First-principles data

RPBE gives Ru substituting for Al at the (211) twin boundary in θ-CuAl2 (one solute atom per 0.74 nm²) (remark: not checked against measurements) a ΔE_seg for the lowest-energy segregation site, bulk CuAl2 substitutional reference (negative = attractive) of -1.05 eV.